DFT results

1. O interstitial in low-density amorphous InGaZnO4 (5.24 g/cm³), at a site where it rests at charge 0 as a peroxide ion, with O bonded to Ga at 1.86 Å, In at 2.18 Å, and O bonded to Zn at 2.02 Å, In at 2.18 Å: DD-PBE0 (remark: a learned potential made the glass; not checked against measurements, and a related check on crystals missed; one site in one model) charge-state transition level (0/2-) under the CBM 1.39 eV, charge-state transition level (0/2-) referenced to the VBM 2.33 eV